Simulation summary

Compound	Space group	Theory	Product of resistivity and electron mean free path along the least favourable axis [×10⁻¹⁶ Ω m²]
Ga2CuPtLa	No. 129	r2SCAN	19.8
SnNi4Sr2As3	No. 115	r2SCAN	24.4